Simulation summary

We ran GGA-PBEsol on K substituting for Ba in Ba2NiO4 (I4/mmm) (25% K) and found that its density of states N(E) averaged over approximately EF ± 0.4 eV is 0.885 states/eV per atom, its spin polarization near EF is -48.67 %, its net magnetic moment of the simulation cell (spin only) is 2.702 μB and its maximum site-projected spin moment is 0.555 μB.
When a neutral N vacancy (next to 3 Al) in In3Al3N4As2 (Cm) (36-atom cell) is calculated with r²SCAN+D4, the density of states N(E) averaged over approximately EF ± 0.4 eV is 0.174 states/eV per atom.